Relaxed structures from a DFT study of C on Al's site at the threading mixed (a+c) dislocation in AlN (P63mc)

They can include metastable forms and reference structures, such as a clean host or a free molecule. Learned potentials proposed many of the starting structures, and made any amorphous part.

The defect in the dipole's cell (Al335CN336, net moment 1 μB), relaxed in r2SCAN:
672
Lattice="18.421 -18.8895 1.8583 18.7425 18.8895 -2.6399 0 0 9.9566" pbc="T T T"
N 22.891 11.659 -1.553
N 16.707 11.739 -1.478
Al 27.499 7.228 -1.418
N 19.828 11.699 -1.434
N 15.297 14.493 -1.375
Al 25.941 9.855 -1.275
N 18.457 14.42 -1.258
N 21.546 14.379 -1.289
Al 24.442 7.211 -1.083
Al 13.5 9.942 -1.146
Al 26.084 4.583 -1.047
Al 15.116 7.203 -0.998
Al 22.876 9.875 -1.006
Al 24.458 12.523 -1.026
N 20.374 17.1 -0.985
N 17.292 17.151 -0.977
Al 18.266 7.214 -0.886
Al 21.375 7.202 -0.913
Al 16.657 9.919 -0.944
Al 19.788 9.896 -0.897
Al 15.139 12.651 -0.939
Al 27.902 2.023 -0.757
Al 16.844 4.515 -0.796
Al 19.971 4.518 -0.768
Al 23.053 4.52 -0.842
Al 18.296 12.601 -0.803
Al 21.401 12.572 -0.831
Al 34.453 1.008 -0.651
Al 24.86 1.849 -0.668
Al 31.354 1.316 -0.606
Al 18.691 1.819 -0.574
Al 21.781 1.818 -0.597
Al 16.941 15.332 -0.614
Al 20.055 15.286 -0.587
Al 29.587 -0.5 -0.516
Al 23.599 -0.879 -0.373
Al 26.673 -0.803 -0.378
Al 18.886 18.011 -0.286
N 31.648 4.684 -0.153
Al 25.465 -3.563 -0.095
Al 9.436 0.455 -0.072
N 30.386 -4.291 -0.008
Al 33.289 3.717 -0.049
N 7.084 4.415 -0.015
Al 28.653 -3.458 0.13
Al 6.541 0.78 0.05
Al 3.478 0.871 0.056
Al 27.194 -6.243 0.198
Al 13.181 -3.68 0.236
N 29.137 4.662 0.346
N 8.833 7.101 0.309
Al 5.414 3.539 0.385
N 10.371 4.271 0.483
N 27.449 7.25 0.464
N 10.408 9.918 0.468
Al 30.358 -6.13 0.557
N 8.714 -4.666 0.628
Al 8.612 3.435 0.601
N 25.899 9.883 0.61
Al 11.768 -6.37 0.709
C 30.388 4.1 0.723
Al 7.189 6.208 0.704
N 11.967 7.116 0.659
N 7.172 -7.277 0.787
N 26.105 4.566 0.832
N 24.428 7.211 0.805
N 13.523 9.944 0.771
N 32.633 -1.616 0.9
Al 29.039 6.452 0.894
N 15.132 7.191 0.915
N 22.854 9.889 0.887
N 24.409 12.562 0.861
Al 10.258 -9.018 0.975
Al 10.269 -3.876 0.995
N 13.684 4.41 0.968
Al 10.362 6.125 1.048
N 18.278 7.207 1.018
N 21.376 7.2 0.983
Al 27.473 9.013 1.036
N 16.667 9.922 0.963
N 19.782 9.904 1.003
N 15.156 12.667 0.971
Al 32.227 -3.427 1.089
N 27.966 1.964 1.117
N 16.866 4.494 1.112
N 19.992 4.504 1.133
N 23.074 4.507 1.052
N 18.284 12.62 1.1
N 21.37 12.598 1.066
Al 8.742 -6.414 1.199
N 5.813 -4.575 1.16
N 34.506 1.027 1.247
N 24.895 1.828 1.232
Al 11.939 8.973 1.203
N 31.491 1.266 1.281
N 12.504 1.611 1.332
N 15.614 1.762 1.318
N 18.714 1.8 1.328
N 21.807 1.802 1.304
Al 25.997 6.35 1.31
N 20.008 15.32 1.315
N 16.903 15.355 1.292
N 29.552 -0.533 1.355
Al 27.67 3.744 1.387
Al 13.56 6.258 1.422
Al 24.411 8.987 1.368
Al 13.519 11.783 1.365
N 7.787 -1.967 1.494
N 20.535 -0.908 1.54
N 23.617 -0.898 1.527
N 26.675 -0.832 1.515
Al 12.166 3.439 1.546
Al 22.941 6.306 1.543
Al 15.079 9.022 1.462
Al 22.907 11.654 1.535
N 4.714 -1.835 1.598
N 11.319 -1.329 1.633
N 14.357 -0.994 1.638
N 17.447 -0.918 1.574
Al 34.246 -0.805 1.589
Al 24.652 3.637 1.642
Al 16.722 6.314 1.599
Al 19.849 6.311 1.635
Al 18.225 9.012 1.581
Al 21.335 8.99 1.551
Al 16.692 11.725 1.592
Al 19.825 11.688 1.645
N 18.841 18.051 1.613
N 22.3 -14.388 1.71
N 19.162 -14.339 1.724
Al 7.375 -3.748 1.723
N 22.353 -3.618 1.744
Al 15.331 3.583 1.721
Al 15.258 14.452 1.687
N 19.251 -3.615 1.762
N 25.487 -3.589 1.813
Al 31.313 -0.549 1.765
N 9.411 0.486 1.791
Al 18.465 3.613 1.778
Al 21.571 3.611 1.755
N 33.402 3.765 1.782
Al 18.433 14.393 1.816
Al 21.532 14.358 1.793
Al 18.814 -17.971 1.937
N 16.046 -14.273 1.883
N 20.916 -11.688 1.875
N 24.071 -11.736 1.935
N 22.546 -9.019 1.942
N 20.941 -6.317 1.884
N 24.069 -6.319 1.926
N 16.18 -3.632 1.869
N 6.551 0.819 1.94
Al 23.395 0.922 1.944
Al 26.508 1.003 1.88
Al 29.654 1.434 1.851
N 17.809 -11.65 1.975
N 19.423 -8.994 1.963
N 17.844 -6.309 1.966
Al 4.382 -3.644 1.972
N 28.672 -3.47 2.029
Al 14.133 0.835 2.013
N 3.501 0.898 1.954
Al 17.207 0.899 1.995
Al 20.297 0.907 1.98
Al 33.042 1.969 2.022
N 16.335 -8.981 2.133
N 25.694 -9.025 2.066
N 27.222 -6.258 2.109
N 13.155 -3.755 2.103
N 30.437 3.842 2.103
Al 17.268 17.118 2.093
Al 20.348 17.073 2.09
Al 20.7 -15.294 2.207
N 14.734 -11.609 2.244
N 14.781 -6.335 2.187
Al 19.027 -1.801 2.215
Al 22.115 -1.798 2.192
Al 25.208 -1.757 2.205
Al 28.301 -1.62 2.205
Al 11.171 0.524 2.178
Al 17.599 -15.25 2.283
Al 15.954 -1.822 2.287
Al 9.483 -1.486 2.332
Al 6.333 -1.018 2.274
Al 3.227 -0.924 2.326
N 5.44 3.574 2.293
Al 22.461 -12.617 2.425
N 13.267 -8.959 2.45
Al 20.823 -4.505 2.385
Al 23.945 -4.494 2.411
Al 12.902 -1.964 2.396
Al 19.353 -12.582 2.451
Al 20.978 -9.903 2.516
Al 19.407 -7.2 2.53
Al 22.51 -7.21 2.503
N 30.408 -6.136 2.479
Al 17.746 -4.505 2.458
N 8.625 3.437 2.49
Al 16.284 -12.538 2.639
Al 17.892 -9.881 2.621
Al 24.103 -9.929 2.562
Al 25.652 -7.192 2.611
N 11.715 -6.335 2.588
Al 27.124 -4.408 2.562
Al 8.184 1.594 2.647
N 7.219 6.227 2.614
N 11.708 -11.549 2.66
Al 16.345 -7.202 2.695
Al 14.723 -4.546 2.656
Al 5.1 1.743 2.651
Al 2.015 1.802 2.651
Al 31.973 4.617 2.67
Al 27.246 -9.945 2.758
N 10.142 -3.656 2.766
N 28.981 6.381 2.763
Al 14.832 -9.853 2.881
N 10.2 -8.979 2.856
Al 28.802 -7.118 2.873
N 27.429 8.984 2.92
Al 13.299 -7.196 3.012
N 32.168 -3.445 2.971
Al 7.09 4.376 3.047
N 10.418 6.126 2.971
Al 13.249 -12.446 3.055
N 8.684 -6.355 3.078
Al 11.703 -4.546 3.102
Al 30.429 -4.299 3.076
N 11.974 8.962 3.12
N 27.575 3.694 3.243
N 25.946 6.316 3.195
Al 11.787 -9.82 3.269
N 13.588 6.243 3.333
N 24.375 8.969 3.257
N 13.544 11.792 3.283
N 12.146 3.451 3.438
Al 29.149 4.638 3.405
N 22.901 6.282 3.438
Al 8.805 7.09 3.369
N 15.096 9.02 3.373
N 21.317 8.984 3.447
N 22.89 11.659 3.425
Al 10.259 -7.234 3.45
N 34.209 -0.769 3.485
N 24.587 3.599 3.535
N 16.717 6.3 3.505
N 19.825 6.294 3.535
N 18.223 9.012 3.484
Al 10.381 9.914 3.529
N 16.705 11.744 3.501
N 19.827 11.701 3.545
N 7.276 -3.662 3.59
N 31.274 -0.562 3.643
N 15.309 3.562 3.628
Al 10.423 4.3 3.571
Al 27.5 7.242 3.573
N 15.291 14.508 3.605
Al 8.831 -4.618 3.747
N 18.432 3.589 3.683
N 21.524 3.581 3.654
Al 11.95 7.127 3.719
Al 25.94 9.858 3.705
N 18.455 14.425 3.722
N 21.546 14.381 3.689
N 18.844 -17.946 3.838
N 23.348 0.885 3.846
N 26.463 0.968 3.784
N 29.597 1.414 3.771
Al 13.5 9.944 3.832
Al 7.217 -7.255 3.884
N 4.316 -3.599 3.865
N 14.106 0.801 3.909
N 17.172 0.866 3.895
N 20.255 0.875 3.881
N 33.03 2.031 3.897
Al 26.106 4.584 3.936
Al 24.445 7.211 3.895
Al 32.626 -1.668 3.979
Al 13.662 4.454 4.029
Al 15.116 7.204 3.98
Al 16.656 9.922 4.034
Al 22.876 9.875 3.973
Al 24.457 12.525 3.952
Al 15.136 12.659 4.039
N 20.372 17.103 3.994
N 17.286 17.162 4
N 20.732 -15.267 4.11
N 18.987 -1.834 4.114
N 22.077 -1.83 4.094
N 25.176 -1.793 4.108
N 28.259 -1.667 4.099
N 11.153 0.556 4.054
Al 23.06 4.52 4.135
Al 18.267 7.214 4.092
Al 21.376 7.203 4.065
Al 19.788 9.898 4.081
Al 21.401 12.573 4.148
N 17.653 -15.222 4.176
N 15.912 -1.861 4.184
N 9.425 -1.38 4.235
N 6.275 -0.963 4.177
N 3.174 -0.878 4.227
Al 27.928 2.053 4.202
Al 16.845 4.515 4.182
Al 19.974 4.518 4.21
Al 18.295 12.604 4.176
N 19.363 -12.56 4.347
N 22.478 -12.593 4.328
Al 5.826 -4.595 4.257
N 20.794 -4.527 4.286
N 23.93 -4.515 4.319
N 12.882 -2.019 4.276
Al 34.485 0.974 4.33
Al 31.431 1.211 4.294
Al 24.872 1.854 4.307
N 20.976 -9.893 4.416
N 19.383 -7.206 4.427
N 22.503 -7.216 4.407
N 17.704 -4.532 4.353
Al 12.505 1.676 4.402
Al 15.598 1.793 4.392
Al 18.693 1.819 4.404
Al 21.786 1.819 4.381
Al 16.941 15.34 4.367
Al 20.055 15.288 4.392
N 16.292 -12.511 4.524
N 17.876 -9.87 4.513
N 24.115 -9.922 4.47
N 25.662 -7.204 4.524
N 14.661 -4.582 4.541
N 27.123 -4.439 4.479
Al 29.574 -0.466 4.458
N 8.134 1.656 4.539
Al 17.359 -17.039 4.56
N 16.304 -7.213 4.585
Al 7.734 -2.039 4.594
Al 20.515 -0.889 4.617
Al 23.6 -0.876 4.606
Al 26.67 -0.793 4.6
N 1.971 1.844 4.551
N 5.059 1.79 4.551
N 31.796 4.616 4.554
N 27.274 -9.954 4.675
Al 4.683 -1.866 4.675
Al 11.289 -1.21 4.728
Al 14.343 -0.952 4.714
Al 17.431 -0.894 4.651
Al 18.885 18.014 4.694
Al 19.23 -14.373 4.803
Al 22.331 -14.416 4.783
N 14.802 -9.856 4.769
N 28.834 -7.136 4.791
Al 19.239 -3.596 4.84
Al 22.335 -3.598 4.818
Al 33.375 3.691 4.83
N 13.254 -12.467 4.914
N 13.241 -7.227 4.896
Al 25.465 -3.559 4.882
Al 9.436 0.455 4.905
Al 16.212 -14.31 4.972
Al 20.939 -11.698 4.952
Al 24.07 -11.746 5.003
Al 19.44 -8.989 5.044
Al 22.543 -9.015 5.015
Al 17.852 -6.294 5.05
Al 20.936 -6.303 4.961
Al 24.054 -6.302 4.999
N 11.619 -4.627 4.971
N 30.385 -4.285 4.967
Al 16.179 -3.606 4.954
Al 6.542 0.779 5.029
Al 3.482 0.868 5.034
N 7.087 4.415 4.964
Al 17.863 -11.659 5.057
Al 25.676 -9.023 5.132
Al 28.655 -3.452 5.104
N 11.743 -9.862 5.15
Al 16.371 -8.975 5.223
Al 27.195 -6.24 5.176
Al 13.181 -3.679 5.215
Al 14.827 -11.623 5.346
N 10.204 -7.27 5.33
Al 14.804 -6.316 5.283
N 29.019 4.624 5.281
N 8.834 7.101 5.287
Al 5.418 3.539 5.364
N 10.409 9.919 5.446
Al 13.316 -8.975 5.547
Al 30.358 -6.125 5.534
N 10.373 4.271 5.462
N 27.458 7.244 5.452
N 8.713 -4.661 5.608
Al 8.613 3.435 5.58
N 11.968 7.116 5.637
N 25.905 9.879 5.59
Al 11.768 -6.366 5.688
Al 30.564 3.785 5.689
Al 7.191 6.209 5.682
N 13.523 9.945 5.749
Al 11.804 -11.605 5.777
N 7.171 -7.274 5.765
N 26.085 4.555 5.82
N 24.427 7.21 5.781
N 24.411 12.56 5.84
N 32.631 -1.585 5.887
N 13.684 4.41 5.946
Al 29.034 6.377 5.862
N 15.132 7.192 5.894
N 16.667 9.924 5.941
N 22.855 9.889 5.865
N 15.155 12.672 5.948
Al 10.257 -9.011 5.954
Al 10.269 -3.871 5.977
N 23.065 4.506 6.029
Al 10.362 6.125 6.026
N 18.277 7.207 5.996
N 21.376 7.2 5.961
Al 27.48 9.004 6.017
N 19.782 9.906 5.981
N 21.37 12.598 6.044
N 5.813 -4.573 6.139
Al 32.225 -3.407 6.08
N 27.955 1.96 6.093
N 16.865 4.494 6.091
N 19.989 4.504 6.111
N 18.283 12.623 6.079
Al 8.741 -6.409 6.178
N 34.476 1.041 6.239
N 31.412 1.397 6.181
N 24.888 1.823 6.208
Al 11.94 8.973 6.181
N 29.554 -0.525 6.327
N 12.504 1.611 6.311
N 15.614 1.761 6.297
N 18.713 1.799 6.307
N 21.805 1.801 6.282
Al 25.994 6.345 6.285
Al 24.413 8.985 6.345
Al 13.519 11.784 6.343
N 20.007 15.323 6.293
N 16.901 15.365 6.272
Al 27.659 3.749 6.385
Al 13.56 6.258 6.4
Al 15.079 9.022 6.44
N 17.316 -16.996 6.461
N 7.786 -1.965 6.474
N 20.534 -0.909 6.518
N 23.617 -0.899 6.506
N 26.678 -0.835 6.495
Al 12.166 3.439 6.524
Al 22.939 6.305 6.521
Al 21.335 8.99 6.529
Al 22.907 11.654 6.513
N 4.713 -1.833 6.576
N 11.318 -1.331 6.612
N 14.356 -0.996 6.617
N 17.447 -0.919 6.553
Al 34.248 -0.795 6.584
Al 24.637 3.632 6.62
Al 16.721 6.314 6.577
Al 19.848 6.311 6.612
Al 18.225 9.013 6.559
Al 16.691 11.727 6.57
Al 19.825 11.69 6.623
N 18.841 18.057 6.593
N 22.308 -14.388 6.688
N 19.186 -14.341 6.702
Al 7.374 -3.746 6.702
N 19.25 -3.616 6.74
N 22.353 -3.618 6.722
Al 31.314 -0.506 6.736
Al 15.33 3.582 6.699
Al 21.566 3.611 6.733
N 33.325 3.801 6.711
Al 15.258 14.458 6.667
N 16.179 -3.634 6.847
N 25.487 -3.59 6.791
N 9.411 0.487 6.769
Al 18.464 3.613 6.757
Al 18.431 14.398 6.794
Al 21.532 14.359 6.772
Al 18.825 -17.979 6.914
N 16.131 -14.274 6.856
N 20.922 -11.687 6.853
N 24.073 -11.735 6.913
N 19.425 -8.993 6.942
N 22.547 -9.019 6.92
N 17.843 -6.311 6.945
N 20.942 -6.317 6.862
N 24.07 -6.319 6.905
N 6.55 0.82 6.919
N 3.497 0.899 6.933
Al 23.39 0.919 6.923
Al 26.492 0.998 6.862
Al 29.58 1.374 6.911
N 17.822 -11.648 6.95
N 25.695 -9.025 7.044
Al 4.381 -3.643 6.951
N 28.673 -3.47 7.001
Al 14.133 0.834 6.992
Al 17.207 0.898 6.974
Al 20.296 0.906 6.958
Al 33.007 2.014 7.004
N 16.335 -8.986 7.114
N 27.222 -6.257 7.087
N 13.155 -3.758 7.082
Al 17.268 17.129 7.079
Al 20.347 17.077 7.07
Al 20.714 -15.297 7.188
N 14.751 -11.63 7.234
N 14.781 -6.34 7.167
Al 19.027 -1.802 7.193
Al 22.114 -1.799 7.171
Al 25.208 -1.76 7.186
Al 28.302 -1.625 7.188
Al 11.172 0.524 7.156
Al 17.64 -15.262 7.271
Al 15.953 -1.823 7.265
Al 9.48 -1.48 7.309
Al 6.331 -1.016 7.253
Al 3.226 -0.923 7.306
N 5.437 3.575 7.272
Al 19.362 -12.583 7.428
Al 22.465 -12.617 7.404
N 13.269 -8.974 7.429
Al 17.745 -4.507 7.437
Al 20.823 -4.506 7.364
Al 23.945 -4.495 7.39
Al 12.9 -1.967 7.375
Al 20.98 -9.902 7.494
Al 24.104 -9.928 7.54
Al 19.407 -7.2 7.509
Al 22.51 -7.21 7.481
N 30.408 -6.134 7.457
Al 27.125 -4.408 7.541
N 8.624 3.438 7.469
N 30.407 3.659 7.46
Al 16.309 -12.546 7.621
Al 17.896 -9.882 7.6
Al 25.652 -7.192 7.589
N 11.718 -6.342 7.567
Al 14.722 -4.55 7.635
Al 8.184 1.595 7.626
Al 5.098 1.744 7.63
Al 2.01 1.803 7.631
N 7.218 6.227 7.592
N 11.737 -11.605 7.653
Al 27.247 -9.945 7.736
Al 16.344 -7.207 7.675
N 10.145 -3.662 7.748
N 28.969 6.335 7.747
N 10.211 -8.997 7.834
Al 31.903 4.575 7.833
Al 14.832 -9.87 7.861
Al 28.802 -7.117 7.851
N 10.418 6.126 7.949
N 27.432 8.976 7.901
Al 13.279 -12.547 7.999
Al 13.299 -7.208 7.99
N 32.164 -3.432 7.956
Al 7.089 4.376 8.026
N 8.689 -6.363 8.057
Al 11.704 -4.553 8.081
Al 30.43 -4.298 8.057
N 11.974 8.96 8.098
Al 11.794 -9.858 8.244
N 25.937 6.314 8.17
N 24.375 8.968 8.235
N 27.561 3.686 8.269
N 13.587 6.243 8.311
Al 8.805 7.089 8.347
N 13.545 11.788 8.261
Al 10.264 -7.248 8.426
N 12.146 3.451 8.416
Al 29.152 4.588 8.437
N 22.899 6.281 8.417
N 15.097 9.018 8.351
N 21.317 8.983 8.425
N 34.214 -0.747 8.474
N 24.572 3.593 8.514
Al 10.423 4.3 8.549
N 16.717 6.3 8.483
N 19.824 6.294 8.513
N 18.224 9.01 8.462
Al 10.381 9.913 8.507
N 7.278 -3.664 8.568
N 31.305 -0.495 8.603
N 15.308 3.562 8.606
N 21.519 3.58 8.633
Al 8.831 -4.624 8.724
N 18.43 3.588 8.661
Al 11.95 7.126 8.697
N 18.835 -17.943 8.816
N 4.316 -3.599 8.843
N 23.339 0.881 8.825
N 26.437 0.953 8.764
N 29.512 1.291 8.781
Al 7.219 -7.258 8.862
N 14.106 0.801 8.887
N 17.171 0.865 8.873
N 20.252 0.873 8.86
N 32.98 2.097 8.892
Al 32.623 -1.636 8.958
N 11.153 0.555 9.032
Al 13.661 4.453 9.007
N 20.724 -15.266 9.092
N 18.986 -1.835 9.093
N 22.076 -1.832 9.072
N 25.175 -1.8 9.087
N 28.262 -1.696 9.083
N 17.631 -15.222 9.167
Al 5.826 -4.596 9.235
N 15.912 -1.862 9.162
N 9.424 -1.379 9.212
N 6.275 -0.964 9.155
N 3.174 -0.877 9.206
N 19.358 -12.561 9.325
N 22.476 -12.593 9.307
N 17.703 -4.534 9.331
N 20.793 -4.528 9.264
N 23.929 -4.517 9.297
N 12.882 -2.02 9.254
N 20.974 -9.894 9.394
N 24.114 -9.923 9.448
N 19.382 -7.208 9.405
N 22.502 -7.217 9.385
Al 12.505 1.676 9.38
Al 15.597 1.793 9.371
Al 17.347 -17.037 9.545
N 16.286 -12.518 9.507
N 17.873 -9.875 9.493
N 25.661 -7.206 9.502
N 14.661 -4.584 9.519
N 27.122 -4.446 9.458
N 8.133 1.656 9.517
N 1.965 1.846 9.53
N 5.057 1.79 9.529
N 16.302 -7.219 9.564
Al 7.734 -2.041 9.571
Al 17.431 -0.894 9.63
Al 20.515 -0.89 9.595
N 27.274 -9.955 9.653
N 14.793 -9.871 9.747
Al 4.683 -1.866 9.653
Al 11.289 -1.21 9.706
Al 14.343 -0.952 9.692
Al 19.214 -14.372 9.784
Al 22.326 -14.416 9.762
N 28.833 -7.138 9.769
Al 19.238 -3.597 9.818
Al 22.334 -3.599 9.796
Al 16.155 -14.316 9.944
N 13.236 -12.545 9.903
Al 20.935 -11.7 9.93
N 13.241 -7.234 9.874
Al 20.935 -6.304 9.94
Al 16.179 -3.607 9.932
Al 17.855 -11.663 10.039
Al 24.068 -11.747 9.981
Al 19.437 -8.991 10.023
Al 22.542 -9.016 9.994
Al 17.85 -6.297 10.028
Al 24.053 -6.304 9.977
N 11.622 -4.631 9.95
N 11.743 -9.879 10.123
Al 25.675 -9.025 10.111
Al 16.364 -8.983 10.2
Al 14.804 -11.643 10.313
N 10.206 -7.277 10.306
Al 14.802 -6.319 10.26
Al 13.311 -8.982 10.523
Al 11.782 -11.625 10.74
N 17.299 -16.987 11.44
